| Crystal | Space group | System | Theory | Reflectivity difference ΔR between polarisations at λ = 555 nm [points] |
|---|---|---|---|---|
| thallium purple bronze Mo<sub>6</sub>TlO<sub>17</sub> | - | - | r²SCAN | 2 |
| Ta<sub>3</sub>KS<sub>6</sub> | P-62m, hexagonal | - | r²SCAN | 6 |
| Zr<sub>4</sub>CuS<sub>8</sub> | F-43m, cubic | - | r²SCAN | 0 |
| antiperovskite InTm<sub>3</sub>N | - | - | r2SCAN+rVV10 | 0 |
| rock-salt HgTe | - | - | r2SCAN+rVV10 | 0 |
| Hg<sub>2</sub>Sr<sub>3</sub> | P4/mbm, tetragonal | wavelength: 555, thickness: 10 | PBEsol | 0 |
| Sc<sub>5</sub>SiSe<sub>5</sub> | C2/m, monoclinic | - | r²SCAN | 4 |
| InZr2Te4 | P2/m | - | r²SCAN | 13 |
| Y2ScTe4 | C2/m | - | r²SCAN | 4 |
| Sc<sub>5</sub>As<sub>4</sub>S | Immm, orthorhombic | - | r²SCAN | 1 |
| Sc<sub>5</sub>Se<sub>4</sub>S | I4/m, tetragonal | - | r²SCAN | 21 |
| rock-salt ZrSe | Fm-3m, cubic | - | r²SCAN | 0 |
| rock-salt InAs | - | - | r²SCAN | 0 |
| TiSc<sub>4</sub>N<sub>5</sub> | I4/mmm, tetragonal | - | r²SCAN | 2 |